Crystal; Functional; Remark; Result
a-B₀.₈P₀.₂O₁.₇/WS₂ monolayer gate stack; r²SCAN with hybrid band edges; "a learned potential made the glass; this method failed its lab check"; "CBO (B₀.₈P₀.₂O₁.₇ − WS₂) 3.756 eV; VBO (WS₂ − B₀.₈P₀.₂O₁.₇) 4.152 eV"
InGaP₂(110) contacted by Pd₂Ga; r2SCAN; -; areal energy density of the interface 0.66 J/m²
Na(110) on C(001) (diamond structure); r²SCAN+rVV10 with HSE06 band edges; -; n-type Schottky barrier 3.84 eV
triclinic HfZrO₄(001) [baddeleyite (001)] deposited on Sr₂Sn(100); r²SCAN+rVV10; -; "ideal work of separation (W_sep) 1.03 J/m²; shortest interatomic distance across the interface 2.38 angstrom; interface dipole Δ 1.30 eV"
InP/In₀.₈₁₂₅Ga₀.₁₈₇₅As₀.₃₇₅P₀.₆₂₅ heterostructure, coherently strained to (001)-oriented InP; HSE06 + spin-orbit coupling; -; "CBO (In₀.₈₁₂₅Ga₀.₁₈₇₅As₀.₃₇₅P₀.₆₂₅ − InP) -0.127 eV; VBO (InP − In₀.₈₁₂₅Ga₀.₁₈₇₅As₀.₃₇₅P₀.₆₂₅) -0.202 eV; computed band gap of InP 1.384 eV; computed band gap of In₀.₈₁₂₅Ga₀.₁₈₇₅As₀.₃₇₅P₀.₆₂₅ 1.055 eV"
Y₃Ge₅(011) deposited on InGa₃N₄(010) [wurtzite (11-20)]; r²SCAN+rVV10; this method failed a lab check: work of separation; ideal work of separation (W_sep) 1.86 J/m²
CaZr0.5Ti0.5O3/KNbO3 on NdScO3(001); a dielectric-dependent hybrid + spin-orbit coupling; -; "VBO (CaZr₀.₅Ti₀.₅O₃ − KNbO₃) -0.339 eV; computed band gap of CaZr₀.₅Ti₀.₅O₃ 4.673 eV; computed band gap of KNbO₃ 2.856 eV"
ThSe(100) deposited on cubic La(100); r²SCAN+rVV10; -; "ideal work of separation (W_sep) 1.23 J/m²; shortest interatomic distance across the interface 2.95 angstrom; work function of ThSe minus that of La -0.10 eV"